Simulation summary

[r²SCAN] UCu₂P₂ (P3̄m1, #164), +2.25% biaxial strain in the (10-10) plane: calculated band gap = 0.00 eV
[LDA] Li₆AsSb (P6̄m2, #187): calculated band gap = 0.30 eV
[PBEsol] IrO3 (R-3c): calculated band gap = 0.00 eV
[LDA] RhSeSO8 (Cm), at 8 GPa: calculated band gap = 0.00 eV
[vdW-DF-C09] HfZr4CN4 (R3m), +1% uniaxial strain along [1-100]: calculated band gap = 0.00 eV
[HSEsol] Ti₂BiSb₃ (Fmm2, #42), -0.5% biaxial strain in the (001) plane: calculated band gap = 0.00 eV
[HSE06] K₂UO₄ (I4/mmm, #139): calculated band gap = 3.95 eV
[HSE12s] Ta₅C₃P₂ (R3̄m, #166): calculated band gap = 0.00 eV
[PBEsol+DMFT] CuClI (P1̄, #2), -0.75% uniaxial strain along [100]: calculated band gap = 0.00 eV
[sX-LDA] BaMgAu (P4/nmm, #129): calculated band gap = 0.00 eV
[HSE06] Nb₄GaC₂ (R3̄m, #166): calculated band gap = 0.00 eV
[HSE06] K₅AgO₂Se (P4/mmm, #123), on the lattice of K5AgO2Po: calculated band gap = 2.59 eV